YPt2Sn (space group No. 225) by HSE06 hybrid DFT => energy of formation -1.04 eV per atom
CaC2-type barium peroxide by r2SCAN meta-GGA => energy of formation -2.09 eV per atom [experiment: formation enthalpy -644 kJ/mol (tetragonal)]
RbK2TlI4 (space group No. 10) by r2SCAN meta-GGA => energy of formation -1.59 eV per atom
lithium thioindate (LiInS2) (space group No. 156) by SOGGA => energy of formation -0.88 eV per atom
Ca2Rh3Co (space group No. 166) by GGA-PBEsol => energy of formation -0.27 eV per atom
Ca4AsPF2 (space group No. 25) by SevenNet-l3i5 (machine-learned potential) => energy of formation -2.17 eV per atom
Y2InTaO7 (space group No. 40) by GGA-PBEsol => energy of formation -2.99 eV per atom
CrCo2Zn (space group No. 225) by PET-OMat-S (machine-learned potential) => energy of formation 0.08 eV per atom
TiSi6C7 (space group No. 160) by GGA-PBEsol => energy of formation -0.21 eV per atom
YAlO2S (space group P4mm) by RPA@r2SCAN => energy of formation -3.16 eV per atom
KNaYScTe4 (space group P2/m) by rSCAN (remark: doubtful: it includes the strain energy of another functional's geometry) => energy of formation -1.50 eV per atom
TiTaAl6 (space group No. 123) by MS2 (remark: doubtful: it includes the strain energy of another functional's geometry) => energy of formation -0.36 eV per atom